DFT results

With TPSS, we obtain for a neutral H interstitial defect in BiSb3SeTe5 [Cm] (30-atom supercell, referenced to the pure elements) (remark: doubtful: it includes the strain energy of another functional's geometry) a formation energy of 1.30 eV.
With PBEsol, we obtain for a neutral Ga-site vacancy (site 2 of 3) in AlGa6InN8 [P-42m] (32-atom supercell, referenced to the pure elements) (remark: doubtful: it includes the strain energy of another functional's geometry) a formation energy of 7.53 eV.